| crystal | symmetry | case | functional | mh* (harmonic average over directions) [m₀] | strain energy [meV/atom] | σ (uniaxial, tension positive) [GPa] |
|---|---|---|---|---|---|---|
| MgCdZnO3 | P3m1 | -0.75% uniaxial strain along [1-100] | PBE+D3(BJ) | 1.162 | 0.350 | -1.386 |